DFT results

According to the study of doping limits (r2SCAN, against HSE06's band edges), La3 N3 O2 Si1 (space group Fmm2) has a n-type doping limit below the conduction-band bottom of 0.871 eV and a p-type doping limit above the valence-band top of 1.11 eV.